Formula  Space group  Case  Theory  Remark  net magnetic moment of the simulation cell (spin only) [Bohr magnetons]  Largest local magnetic moment (spin contribution) [Bohr magnetons]
trigonal Pb6SeTe5  P-3m1  antimony incorporated on the lead sublattice (site 3 of 3), 1 in 18  LDA  doubtful  0.324  0.073
tetragonal Al4P3As  P-4m2  germanium incorporated on the phosphorus sublattice (site 2 of 2), under +1.5% of biaxial strain in the (001) plane, 1 in 12  BLYP  doubtful  0.296  0.070